DFT results

[isotropic Eliashberg theory in r2SCAN] Ac₄Bi₃Po [Pm3̄m]: r2SCAN-based critical temperature within the isotropic Migdal–Eliashberg formalism = 0.0 K
[r2SCAN+rVV10] K₃F₇ [C2/m]: calculated E_g = 1.4 eV
[r2SCAN+rVV10] RbNa₂BP₂ [I4/mmm]: calculated min. direct gap = 2.22 eV
[r2SCAN meta-GGA] PdBeSi₃ [P4̄m2]: E_form = 0.1 eV atom⁻¹
[DFT (PBEsol)] Zr₃Cd₂ [I4/mmm]: calculated density = 7.87 g/cm3, electronic density of states at the Fermi level N(E_F) = 0.83 per eV per atom
[r2SCAN+rVV10] Cs₂Si₂Se₅ [C2/c]: calculated density = 3.92 g/cm3, energy relative to competing phases = -42 meV atom⁻¹, cohesive energy = 3.75 eV atom⁻¹
[r2SCAN+rVV10] Ba₃HfO₅ [P4/mmm]: calculated density = 6.97 g/cm3, energy relative to competing phases = 13 meV atom⁻¹, cohesive energy = 6.40 eV atom⁻¹
[r2SCAN meta-GGA] SrAcAlSnO₆ [R3]: electron effective mass = 0.39 m_e